Calculated properties

Hf-alloyed BaZrO<sub>3</sub> perovskite with 6 Hf on the Zr sublattice per 8 formula units, one quasi-random cell, stress-free, space group Pmma, pseudocubic axes a ≤ b ≤ c by DFT (LDA) (remark: the same calculation in r2SCAN+rVV10 missed its lab check; its symmetry isn't settled) -> soft-mode frequency along a 108 cm-1, soft-mode frequency along b 110 cm-1, soft-mode frequency along c 116 cm-1, soft-mode share of the ionic permittivity along a 0.33, soft-mode share of the ionic permittivity along b 0.37, soft-mode share of the ionic permittivity along c 0.35
beta-Ga2O3 (space group C2/m), Cl on O's site next to Li on Ga's site, charge +1, spin 1, on the Ga site with 4 O at a mean 1.84 Å and the O site with 3 Ga at a mean 1.91 Å, about Cs symmetry, nucleus: Ga with 6 O at 1.93 to 2.07 Å, 1.99 Å from the atom with the most spin, mean of 2 alike by r2SCAN on HSE06 geometries (remark: the isotropic part lacks core polarization; in a test radical the isotropic part was over 25% off the all-electron value) -> isotropic ⁶⁹Ga hyperfine coupling a -30.1 MHz, axial ⁶⁹Ga hyperfine coupling b (A∥ = a + 2b) -0.30 MHz
the gas-phase protolysis Ti(CH3)(NH2)Cp2 + NH3 → Ti(NH2)2Cp2 + CH4 by ωB97M-V//ωB97X-D3(BJ) -> Eckart tunneling factor at the highest transition state (100 °C) 1.1, Eckart tunneling factor at the highest transition state (200 °C) 1, Eckart tunneling factor at the highest transition state (300 °C) 1, Eckart tunneling factor at the highest transition state (400 °C) 1
reaction Ti(N(CH3)2)3(Cp)* → Ti(N(CH3)2)3* + (Cp)* on Si-terminated C54-TiSi2(111) precovered with 8.8 Si per nm², periodic surface cell of 1.82 square nanometres by optB88-vdW//rev-vdW-DF2 (remark: the same calculation in rev-vdW-DF2 missed its lab check on clean surfaces' barriers; the search may have missed a lower arrangement of the layer) -> activation barrier from the adsorbed reactant 1.26 eV, energy of the transition state relative to the gas-phase reactant -0.33 eV, energy of the transition state less that on the clean surface, both relative to the gas -0.12 eV
Ge-Ge bond oxidation of Ge(GeH<sub>3</sub>)<sub>2</sub>(OH)-GeH<sub>3</sub> (germanium cluster model) by H<sub>2</sub>O<sub>2</sub> with HF in aqueous solution, nonconcerted oxidation, 3 additional explicit H₂O, 1 M preformed etchant complex by ωB97M-V/SMD//B3LYP-D4 (remark: this method missed its lab check; no saddle was found, so a constrained structure stands in for it) -> Gibbs energy of the first transition state relative to the separated reactants (Ge-O forms and H transfer, 25 °C) 50.0 kJ/mol
SiO<sub>2</sub>/Si(001) interface (model 2), Si dangling bond (backed by three Si, a centre of the Pb family) with added F near the interface, at a depth of 1.1 Å in the Si from interface 1 by DFT-HSE06 (remark: one site in one model; the site was built around H, so may be tight; a lower structure may be missing; not checked against measurements) -> binding energy (positive if bound) relative to interstitial F 7.2 Å into the Si (Fermi level at the VBM of Si) 2.35 eV, binding energy (positive if bound) relative to interstitial F 7.2 Å into the Si (Fermi level at mid-gap of Si) 2.91 eV, binding energy (positive if bound) relative to interstitial F 7.2 Å into the Si (Fermi level at the CBM of Si) 2.62 eV
gas-phase reaction Hf(nPr)(OMe)3 → Hf(OMe)3 + nPr by a collision-limit estimate on PBE0-D3(BJ) (remark: not checked against measurements) -> log10 of an upper bound on the high-pressure rate constant in s⁻¹ (200 °C) -11.6, log10 of an upper bound on the high-pressure rate constant in s⁻¹ (300 °C) -6.0, log10 of an upper bound on the high-pressure rate constant in s⁻¹ (400 °C) -2.0
interstitial H in a non-crystalline In-Si-Zn mixed oxide (In:Si:Zn = 3:1:2 by moles of metal), sample #5, 145 atoms by r2SCAN + transition-state theory (remark: a learned potential made the glass; the activation energy is too high, to judge by measurements on In-Ga-Zn oxides) -> log10 of the defect's diffusivity in cm²/s (charge +1, at 100 °C) -17.0, log10 of the defect's diffusivity in cm²/s (charge +1, at 200 °C) -13.7, log10 of the defect's diffusivity in cm²/s (charge +1, at 300 °C) -11.5, log10 of the defect's diffusivity in cm²/s (charge +1, at 400 °C) -10.1
ruthenium (0001) bearing a complete H adlayer in the fcc positions, C atom (bonded to 2 H, N and C) of intact adsorbed (3-aminopropyl)triethoxysilane, areal coverage of 0.63 per square nanometer by r2SCAN ΔSCF on r2SCAN+rVV10 geometries (remark: its lab check passed, but had no case like this; at best metastable, as a reacted form is lower) -> core-level C 1s binding energy (from the Fermi level, calibrated to one measured line) 285.54 eV
amorphous In-Zn-O with In:Zn = 1:5, O atom (neighbours Zn at 1.96 Å (which has 4 O), Zn at 2.08 Å (4 O), Zn at 2.08 Å (4 O), In at 2.09 Å (5 O)), defect-free, quenched sample 6, rearranged to a lower-energy structure, broadened by 1 eV, energy axis aligned to the experimental ZnO peak by r2SCAN with a full core hole (remark: such values missed their lab check; a learned potential made the glass) -> onset of the O K-edge absorption (where the cross-section reaches 0.25 Mb) 531.62 eV, centroid of the O K-edge absorption (over 528 to 548 eV) 538.57 eV, peak energy of the O K-edge absorption (1st of 3 peaks) 533.1 eV, peak energy of the O K-edge absorption (2nd of 3 peaks) 535.4 eV, peak energy of the O K-edge absorption (3rd of 3 peaks) 538.6 eV
amorphous In-Ga-Zn oxide (In:Ga:Zn = 2:1:1), O atom (bonded to 2 In, 1 Ga and 1 Zn; to 3 In without the defect; 3.93 Å from the defect) at an O vacancy (charge 0; the missing O was bonded to 3 In and 1 Zn; nearest metals In at 1.8 Å, Zn at 2.1 Å, In at 2.3 Å, In at 2.3 Å and Ga at 3.3 Å) by DFT-r2SCAN (remark: not checked against measurements; a learned potential made the glass; with the core hole its sign may differ) -> initial-state O 1s binding-energy shift (relative to its element's mean in the defect-free film) -0.13 eV, initial-state O 1s binding-energy shift (relative to the same atom without the defect) 0.47 eV
excess K atom in non-crystalline W<sub>2</sub>C, inserted into the largest voids, then relaxed, average over sites by PBEsol on r2SCAN geometries (remark: the same calculation in r2SCAN missed its lab check; a learned potential made the glass; an estimate, as the glass settled further at some sites; other atoms move most in some hops; single hops understate the barrier to diffusion) -> solution energy at the easiest hop's saddle (against bulk K) 8.55 eV
reaction of adsorbed Ta(CH<sub>3</sub>)<sub>2</sub>(NH<sub>2</sub>)Cl<sub>2</sub> with adsorbed H to form adsorbed Ta(CH<sub>3</sub>)(NH<sub>2</sub>)Cl<sub>2</sub> and CH<sub>4</sub> on the N-terminated (10-11) surface of ε-TaN by harmonic transition-state theory on rev-vdW-DF2 (remark: this method missed its lab check on barriers; a bond is so stretched that an adsorbate may be little more than its pieces; the barrier may be far too high, as the path may not begin at the reactant's lowest pose) -> log10 of the forward rate constant in s⁻¹ (200 °C, per site at unit coverages) -3.9, log10 of the forward rate constant in s⁻¹ (300 °C, per site at unit coverages) -0.9, log10 of the forward rate constant in s⁻¹ (400 °C, per site at unit coverages) 1.3
the aqueous cleavage of the Si-H bond of SiH(SiH3)F-H (a cluster model of silicon) by OH⁻, 3 further explicit waters, etchant at 1 mol/L, associative path by ωB97M-V/SMD//B3LYP-D4 (remark: this method missed its lab check) -> electronic energy of the first intermediate relative to the separated reactants (adduct) -93.8 kJ/mol, electronic energy of the second intermediate relative to the separated reactants (with the bond broken and a new group on the center) -31.3 kJ/mol, electronic energy of the third transition state relative to the separated reactants (H transfer) -30.3 kJ/mol, electronic energy of the product complex relative to the separated reactants -137.5 kJ/mol
CF2 adsorbed on fluorinated hexagonal La2O3(0001), with 15.0 F per nm², coverage 0.83 per nm², intact by r2SCAN+rVV10 (remark: one of several forms of this termination; the surface is metastable, as it has a lower form) -> net Bader charge on the adsorbate 0.03 e, vacuum level shift on adsorption -0.23 eV
monolayer MoS2, with one top S in 16 missing, reaction TiCl4 → TiCl3* + Cl* (dissociative adsorption), 1.40 nm² simulation cell by r2SCAN+rVV10 -> zero-point correction to the adsorption energy before reaction 0.01 eV
alpha-Al<sub>2</sub>O<sub>3</sub>, complex formed by substitutional La on the Al site and a Cu interstitial, charge +3, spin 1, about C1 symmetry, nucleus: Cu with 6 O at 1.87 to 1.93 Å and 1 Al at 2.27 Å, part of the defect and with the most spin by DD-PBE0 on HSE06 geometries (remark: transition-metal guests' couplings missed their lab check; much of the isotropic part may be the PAW potential's error; the orbital term is left out, and may be large) -> isotropic ⁶³Cu hyperfine coupling a -320 MHz
substitutional N on the S site in freestanding 1T-SnS<sub>2</sub> monolayer by DFT-HSE06 (remark: a charge is only barely stable; such values missed their lab check) -> transition level above valence band (+2/0) 0.35 eV, transition level below conduction band (+2/0) 2.17 eV, transition level relative to the vacuum level (+2/0) -7.09 eV
amorphous In-Ga-Zn oxide (In:Ga:Zn = 5:1:6), O atom (bonded to 2 In, 1 Ga and 1 Zn; 3.96 Å from the defect) at interstitial H (charge -1; as H on metal; nearest metals In at 1.8 Å, In at 1.9 Å, In at 2.8 Å, Ga at 3.1 Å and In at 3.5 Å) by DFT-r2SCAN (remark: not checked against measurements; a learned potential made the glass; usually not the lowest form at this charge; includes a lasting rearrangement of the glass; without the cell's charged background, about 0.2 eV higher per unit of positive charge; with the core hole its sign may differ) -> initial-state O 1s binding-energy shift (relative to its element's mean in the defect-free film) 0.36 eV, initial-state O 1s binding-energy shift (relative to the same atom without the defect) -0.03 eV
monoclinic HfO2 (space group P21/c), Ba on Hf's site next to interstitial Li, charge 0, spin 1/2, about C1 symmetry, nucleus: Hf with 7 O at 2.00 to 2.35 Å, 2.13 Å from the atom with the most spin by PBEsol on HSE06 geometries (remark: this charge is never the stable one; the isotropic part lacks core polarization) -> isotropic ¹⁷⁷Hf hyperfine coupling a -12.0 MHz, axial ¹⁷⁷Hf hyperfine coupling b (A∥ = a + 2b) 0.48 MHz
MoSi2 (space group I4/mmm), cleavage through a sheet of Cr on Mo sites in the (001) plane, C11b structure, 2.44 Cr per nm² or 1 per 4 primitive cells of the plane, neutral cell, cut between atomic planes 1.33 Å apart, with Si outermost on both sides by DFT-r2SCAN -> rigid separation energy (at a rigid opening of 2.2 Å) 4.641 J/m², rigid separation energy (rigidly separated, far apart) 4.995 J/m²
short-circuited Co/wz-ZnO/Co heterostructure with all layers (0001)-oriented, N = 8 cation planes, hexagonal close-packed Co strained to the film, sharp interfaces, monodomain by LDA on r2SCAN+rVV10 geometries (remark: the same calculation in HSE06 missed its lab check; an electrode reconstructed; carriers spilled into the film in r2SCAN+rVV10, so barriers and fields reflect a pinned band edge, not the interface) -> electron barrier (interface that the polarization points away from) -0.75 eV, electron barrier (interface that the polarization points toward) -0.03 eV, hole barrier (interface that the polarization points away from) 1.50 eV, hole barrier (interface that the polarization points toward) 0.78 eV
4H-SiC (space group P6<sub>3</sub>mc), substitutional Nb on the Si site, 4H structure, k site of the Si sublattice, defect charge -1, 2 unpaired spins by DFT-PBEsol (remark: rough, as its electronic state depends on the k-points) -> distance from Nb to C (the 3 nearest C) 2.05 Å, distance from Nb to C (the 4th nearest C) 2.21 Å
amorphous Ta<sub>2</sub>O<sub>5</sub> surface model (OH coverage = 4.7 nm⁻²), band of the Ta-O stretch of OH bonded to Ta (the lower in wavenumber of 2 such; one mode per cell), slab model with a cell area of 1.3 nm² by DFT-PBEsol (remark: such values missed their lab check in r2SCAN+rVV10; one small patch, and a learned potential made the glass; less sure, as it couples to atoms that were held) -> harmonic wavenumber 549 cm-1
N_O in amorphous In-Ga oxide (In:Ga = 1:5), mean across 4 sites, local environment of the replaced O: 1 × In + 2 × Ga by DFT-HSE06 (remark: a learned potential made the glass; not checked against measurements, and a related check on crystals missed; the sites that gave a value needn't be typical) -> reaction energy of filling the O vacancy (negative if favourable) (from ½N2, charge +2 when empty and -1 when filled, Fermi level at the conduction band minimum) -2.13 eV
Ti segregated to the coincidence interface between Ru(0001) and N-terminated TaN(0001) in the WC structure, solute coverage 1 atom per 1.01 nm², 16:13 coincidence cell, 13.9° rotation, TaN strained 2.2% and 2.2% by DFT-r2SCAN (remark: not checked against measurements; an idealized interface, with no sites tried inside the TaN) -> segregation energy from a substitutional site in bulk Ru (negative if bound) (most stable site) -2.27 eV
Ge-Ge + 2H complex at a regular bond near the GeO<sub>2</sub>/Ge(001) interface, at a depth of 1.1 Å in the Ge from interface 1 by HISS (remark: one site in one model; not checked against measurements) -> binding energy (positive if bound) relative to 2 free H atoms (charge 0 before and after) 4.16 eV, binding energy (positive if bound) relative to 2 free H atoms (Fermi level at mid-gap of Ge) 4.16 eV, binding energy (positive if bound) relative to 2 free H atoms (Fermi level at the CBM of Ge) 4.16 eV
HfO<sub>2</sub>/Ge(001) interface, O atom (bonded to 2 Hf at 1.94 to 1.98 Å with an angle of 165°; 3.3 Å from the defect's centre; 2.3 Å into the amorphous HfO2 from the interface) at a Ge dangling bond (backed by two Ge and one O) with added F (charge 0; 0.2 Å into the amorphous HfO2 from the interface) in a stack by r2SCAN ΔSCF on HSE06 geometries (remark: atoms' shifts narrowly missed their lab check; one small model of the interface) -> core-level O 1s binding-energy shift (relative to the mean line inside the amorphous HfO2 without the defect) -0.90 eV
the gas-phase ligand exchange Ta(CH3)3Cl2 + Ga(CH3)3 → Ta(CH3)4Cl + Ga(CH3)2Cl by transition-state theory with Eckart tunneling on ωB97M-V//ωB97X-D3(BJ) (remark: not checked against measurements; a lower saddle may exist) -> log10 of the rate constant in cm³ molecule⁻¹ s⁻¹ (100 °C, high-pressure limit) -17.2, log10 of the rate constant in cm³ molecule⁻¹ s⁻¹ (200 °C, high-pressure limit) -16.8, log10 of the rate constant in cm³ molecule⁻¹ s⁻¹ (300 °C, high-pressure limit) -16.5, log10 of the rate constant in cm³ molecule⁻¹ s⁻¹ (400 °C, high-pressure limit) -16.2
first intermediate in the aqueous cleavage of the Si-F bond of Si(OH)3-F by water, 2 further explicit waters, in pure water, associative path; at this point: adduct by B3LYP-D4/C-PCM -> Si-F distance (bond to the leaving group) 1.700 Å
diamond-cubic Ge (space group Fd-3m), S on Ge's site next to a vacancy of Ge, at the measured lattice, charge -1, spin 1/2, about Cs symmetry, nucleus: S with 3 Ge at 2.41 Å, part of the defect, 3.84 Å from the atom with the most spin by DFT-HSE06 (remark: probably depends on the cell's size; sensitive to the k-mesh) -> quadrupole coupling eQVzz/h of ³³S 24.5 MHz, field-gradient asymmetry η 0.07, net spin on the atom (in its Voronoi cell) 0.005 electrons, net p spin on the atom (in its PAW sphere) 0.002 electrons
(111)-oriented Si slab terminated with one Cl per top atom and then given 2.6 F-for-Cl substitutions per nm², recoil ejection of F from the surface, single recoil event of 6.708 eV, F knocked outward at 0° to the surface normal, starting 0.45 Å below the highest atom, 1 F-Si bond to the substrate, 1.15 nm² supercell at 0 K by r2SCAN molecular dynamics -> magnetic moment within the F's atomic spheres (at 6.86 fs) 0.00 μB, magnetic moment within the F's atomic spheres (at 15.3 fs) 0.00 μB, magnetic moment within the F's atomic spheres (at 24.26 fs) 0.00 μB, magnetic moment within the F's atomic spheres (at 38.11 fs) 0.49 μB, magnetic moment within the F's atomic spheres (at 55.44 fs) 0.54 μB